Computed values

Crystal; Symmetry; Case; Method; Remark; Isotropic ¹¹⁹Sn hyperfine coupling a [MHz]; Axial ¹¹⁹Sn hyperfine coupling b (A∥ = a + 2b) [MHz]
rutile SnO2; P4_2/mnm; Zn_Sn-Zn_Sn complex, charge -3, spin 1/2, about Cs symmetry, nucleus: Sn with 6 O at 2.01 to 2.10 Å, 3.69 Å from the atom with the most spin; DD-PBE0 on HSE06 geometries; the isotropic part lacks core polarization; 9.98; -0.45